Calculated properties

Calculations on a 6-layer stack of BN in Ab Ca Bc Ca Ab Bc stacking (stacking written from the bottom layer up, anion sites capitalized) with HSE06 on r2SCAN+rVV10 geometries (remark: not checked against measurements) yield a layer-resolved CBM weight (layer 5, numbered bottom to top) of 37 % and a layer-resolved CBM weight (layer 6, numbered bottom to top) of 26 %.